Q: What does r²SCAN give for an O atom (bonded to 2 In and 2 Zn at 1.87 to 2.26 Å) in amorphous In-Zn-O with In:Zn = 2:1 (defect-free, quenched sample 6) (remark: such values missed their lab check; a learned potential made the glass)?
A: The ¹⁷O quadrupole coupling C_Q (eQV_zz/h) is -2.40 MHz and the quadrupole asymmetry parameter η is 0.58.

Q: What does DD-r2SCAN give for a silicon interstitial (Si(i)) in 3C-CSi (net spin 1 μB at charge +3 and 2 μB at charge +2) (remark: the spin is unsure; depends on the cell's size; such barriers missed their lab check, and real ones can be far lower)?
A: The Marcus activation energy for electron capture by the defect in charge state +3 is 0.47 eV.

Task: estimate the rev-vdW-DF2 result for the band of the bend of CH bonded to two C and Mg (mixed with the C-C stretch of CH bonded to two C and Mg; the highest in wavenumber of 4 such; 2 modes per cell) at the reacting site after the step O-SiMe3* + MgCp2 → O-Mg(C5H5)* + Si(C5H5)Me3 (earlier: SiMe3(NMe2) binds at O-H and loses NMe2 as HNMe2) on low-cristobalite SiO2(101) (single-silanol coverage: 4.9 nm⁻²) (1.6 nm² cell) (remark: such values missed their lab check in r2SCAN+rVV10; the product may have lower forms).
Answer: intensity-weighted mean harmonic frequency 1044 cm-1

Q: What does rev-vdW-DF2 give for the reaction Cu(cod)* → Cu(cyclo[CH2CH2CHCHCH2CHCHCH])* + H* on Al/Cu-terminated θ-CuAl2(101) (cod: 1,5-cyclooctadiene) (remark: this method missed its lab check)?
A: The Ea from the adsorbed reactant is 0.90 eV.

Q: What does r2SCAN+rVV10 give for the etch step *OH + *OH → *O + H2O(g) (H2O forming from OH and a neighbouring OH; once the site has reacted with 2 HF) on bare hexagonal La2O3(0001) (1.20 nm² cell) (remark: other bonds change too; the initial surface may have a lower form; the saddle covers only a later part of the step)?
A: The zero-point energy change from initial to transition state is -0.08 eV.

Task: estimate the transition-state theory on PBEsol result for a single Au adatom at an A step (with a square microfacet) of Hf(0001) (remark: the same calculation in r2SCAN+rVV10 missed its lab check on barriers; the prefactor is assumed, and may be tenfold off).
Answer: per-path rate constant for interlayer exchange down the step at 25 °C 0.076 s⁻¹, per-path rate constant for interlayer exchange down the step at 100 °C 35 s⁻¹, per-path rate constant for interlayer exchange down the step at 250 °C 39000 s⁻¹ and per-path rate constant for interlayer exchange down the step at 400 °C 1.9e+06 s⁻¹

Q: What does HISS give for Au on Zr's site in monoclinic ZrO2 [P21/c] (net spin 1 μB at charge 0 and 0 μB at charge -1) (remark: one charge is never the lowest (negative U); such barriers missed their lab check, and real ones can be far lower)?
A: The classical electron capture barrier at charge 0 from the configuration coordinate diagram is 1.48 eV and the Marcus activation energy for electron capture by the defect in charge state 0 is 1.42 eV.

Task: estimate the GGA-PBEsol result for Si_Hf in a stack of (001)-oriented m-HfO2 between (001)-oriented TaC electrodes (3.2 Å from the electrode's outer plane at interface 1, in the monoclinic HfO2, at a site bonded to 1 C + 5 O, 7.5×10¹³ per cm²) (remark: one site in one model; the defect moves or rebonds away from this site; includes another atom's leaving its site; includes a wider rearrangement of the stack; another form of the defect shifts it differently; only its sign was checked against measurements).
Answer: ΔSBH for electrons (positive = increase in effective work function) 0.57 eV